Simulation summary

crystal & symmetry & functional & result & expt. \\
\hline
Ba3Sn2O7 & I4/mmm & r2SCAN & optical dielectric constant 4.12; lattice contribution to the static dielectric constant 13.1; refraction index 2.03; birefringence Δn 0.011; electronic zero-frequency reflectivity R(0) 0.116; α$_{el}$ 22.6 Å³ per formula unit & - \\
MnP-type iron monophosphide & Pnma & r2SCAN & heat of formation -0.45 eV atom⁻¹ & formation enthalpy = -0.65 eV/atom (298 K) \\